monoclinic B1 In2 Ir2 (C2/m) | HSE12s+SOC | computed bandgap: 0.00 eV